Calculated properties

## Pd3P4S2 (P21/c), wavelength: 630, thickness: 500, diameter: 5, bias: 0, gap: HSE06, bands: semilocal
a photodiode's simulation (drift-diffusion, with HSE06's gap and AMSET on r2SCAN's bands) results
QE at 630 nm: 94 %